Calculated properties

Calculations on InRh$_{3}$Hf$_{2}$ in P$\bar{3}$m1, trigonal with DFT-r2SCAN yield a per-atom electron population of the occupied In(5p) states of 2.3 and an In 5p-band center vs. E$_{F}$ (occupied states) of -3.69 eV.
With DFT-r2SCAN, we obtain for Al$_{2}$AgTi in P4/mmm, tetragonal a spectral position of the reflectivity minimum of 420 nm and a reflectance at the dip minimum of 49 %.
With r²SCAN+U, we obtain for V$_{2}$MgO$_{4}$ in C2/c, monoclinic an electron density-of-states effective mass of 9.5 m_e, a conduction-band effective DOS at 300 K of 7.4e+20 cm⁻³, a spacing of the two lowest conduction bands in the spin channel of the CBM of 0.02 eV, an effective mass of holes of 5.2 m_e, a hole DOS mass m$_{dh}$ of 4.6 m_e and an effective DOS N$_{v}$ (T = 300 K) of 2.4e+20 cm⁻³.
Calculations on Zn$_{3}$RhCa$_{4}$ in Pmm2, orthorhombic with DFT-r2SCAN yield a spectral width of the hyperbolic regime of 0.00 eV and an absorptive part ε$_{2}$ of the interband dielectric function averaged from 800 to 2500 nm of 33.
Calculations on Ga$_{2}$Zn$_{2}$Mg$_{2}$Sr in R$\bar{3}$m, rhombohedral with DFT-r2SCAN yield a bare conduction-electron plasma energy E$_{p}$ of 4.32 eV, a lowest unscreened intraband plasma energy over electric-field directions of 2.99 eV, an energy of the lowest plasmon mode of 11.83 eV, a solar absorptance of an opaque sample of 44 %, a light transmittance τ$_{v}$ of a 10 nm layer of 15 % and a spectral width of the hyperbolic regime of 0.00 eV.
With r²SCAN+U+rVV10, we obtain for MoTlRbBr$_{6}$ in P$\bar{3}$1c, trigonal an E$_{form}$ of -1.03 eV atom⁻¹.
Calculations on Mg$_{3}$Cs$_{2}$SiAs$_{4}$ in C222, orthorhombic with r²SCAN+rVV10 yield a V$_{zz}$(As) of 17.5 ×10²¹ V/m², an electric field gradient asymmetry η at the arsenic nucleus of 0.36, a magnitude of C$_{Q}$(As) of 132 MHz and a highest-frequency As NQR line of 67.3 MHz.
Calculations on YCa$_{4}$Se$_{5}$ in I4/mmm, tetragonal with r²SCAN+rVV10 yield a shear modulus G of 40.2 GPa, a Young's modulus of elasticity of 98.6 GPa, a negative ratio of transverse to axial strain of 0.23, a mass density of 4.25 g cm⁻³, an inverse volume compressibility of 60.0 GPa and a Ranganathan–Ostoja-Starzewski anisotropy index of 0.67.
Calculations on PdRhBa$_{3}$ in P2$_{1}$/m, monoclinic with DFT-r2SCAN yield an E$_{form}$ of -0.32 eV atom⁻¹.
With DFT-r2SCAN, we obtain for Ta6W in C2/m an ε$_{2}$ at 3 eV excluding the intraband (Drude) term of 16 and an ε$_{2}$ at 5 eV excluding the intraband (Drude) term of 15.
With DFT-r2SCAN, we obtain for Y4Co4In in C2/m a per-atom electron population of the occupied Y(4d) states of 2.1, an Y 4d-band center vs. E$_{F}$ (occupied states) of -1.85 eV, a per-atom electron population of the occupied Co(3d) states of 7.9, a Co 3d-band center vs. E$_{F}$ (occupied states) of -1.98 eV, a per-atom electron population of the occupied In(5s) states of 1.2 and an In 5s-band center vs. E$_{F}$ (occupied states) of -6.16 eV.
Calculations on AlB in R3m, rhombohedral with DFT-r2SCAN yield a real part of the relative permittivity at 633 nm of -31 and an imaginary dielectric function ε$_{2}$(633 nm) of 29.
Calculations on AlPtNiMn in F$\bar{4}$3m, cubic with DFT-r2SCAN yield a μ$_{0M}$ of 1.03 T and a P(E$_{F}$) of -48 %.
With r²SCAN shifted to the HSE06 gap, we obtain for Na2CaHfS4 in P2/m a calculated absorption onset energy minus bandgap of 0.28 eV, a direct optical absorption onset E$_{onset}$ at 10 μm⁻¹ of 3.69 eV, a direct absorption coefficient at 589 nm of 0.00 per μm and a photovoltaic efficiency limit of a 0.5 μm film from direct optical transitions of 11.2 %.
With DFT-r2SCAN, we obtain for Zr2VSi2 in P4/mbm a shear modulus G of 99.2 GPa, a Young's modulus of elasticity of 242 GPa, a negative ratio of transverse to axial strain of 0.22, a mass density of 5.62 g cm⁻³, an inverse volume compressibility of 144 GPa and a Ranganathan–Ostoja-Starzewski anisotropy index of 0.44.
Calculations on Fe$_{2}$CaAsN in Cmcm, orthorhombic with DFT-r2SCAN yield a shear modulus G of 70.5 GPa, a Young's modulus of elasticity of 173 GPa, a negative ratio of transverse to axial strain of 0.23, a mass density of 5.56 g cm⁻³, an inverse volume compressibility of 106 GPa and a Ranganathan–Ostoja-Starzewski anisotropy index of 0.14.
With DFT-r2SCAN, we obtain for RbCl2F7 in P-1 a V$_{zz}$(Rb) of 2.42 ×10²¹ V/m², an electric field gradient asymmetry η at the rubidium nucleus of 0.26, a magnitude of C$_{Q}$(Rb) of 7.80 MHz and a highest-frequency Rb NQR line of 3.94 MHz.
Calculations on TmNi4B in No. 191 with DFT-r2SCAN yield an E$_{form}$ of -0.51 eV atom⁻¹.
Calculations on ZnAu$_{4}$Y in C2/m, monoclinic with DFT-r2SCAN yield a per-atom electron population of the occupied Y(4d) states of 2.1, an Y 4d-band center vs. E$_{F}$ (occupied states) of -3.01 eV, a per-atom electron population of the occupied Au(5d) states of 9.7, an Au 5d-band center vs. E$_{F}$ (occupied states) of -4.71 eV, a per-atom electron population of the occupied Zn(3d) states of 10 and a Zn 3d-band center vs. E$_{F}$ (occupied states) of -7.67 eV.
With r²SCAN+rVV10, we obtain for Mg$_{2}$IBr$_{3}$ in P$\bar{3}$m1, trigonal a calculated energy gap of 4.88 eV.
With r²SCAN+rVV10, we obtain for Eu$_{2}$SeBr$_{2}$ in P$\bar{3}$m1, trigonal a magnetic moment of 2.80 μB per atom.
With r²SCAN+rVV10 shifted to the HSE06 gap, we obtain for PtTeCl2 in P-1 an index of refraction at 589 nm for light polarized 23° from the c-axis of 3.12, a RI at 589 nm (vibration direction 40° from b) of 3.60 and a RI at 589 nm (vibration direction 42° from a) of 3.93.
Calculations on WTaTi$_{3}$ in C2/m, monoclinic with DFT-r2SCAN yield an ε$_{2}$ at 0.5 eV excluding the intraband (Drude) term of 111, an ε$_{2}$ at 0.75 eV excluding the intraband (Drude) term of 65, an ε$_{2}$ at 1 eV excluding the intraband (Drude) term of 43, an ε$_{2}$ at 1.25 eV excluding the intraband (Drude) term of 31, an ε$_{2}$ at 1.5 eV excluding the intraband (Drude) term of 25 and an ε$_{2}$ at 2 eV excluding the intraband (Drude) term of 19.
Calculations on BiSbO$_{3}$ in Pnnm, orthorhombic with r²SCAN+rVV10 shifted to the HSE06 gap yield a long-wavelength limit of the optical refractive index n$_{∞}$ of 2.25, an optical permittivity ε$_{opt}$ of 5.04, a 589 nm refractive index of 2.35, a birefringence in the long-wavelength limit of 0.147, a birefringence Δn at 589 nm of 0.184 and a V-number of 16.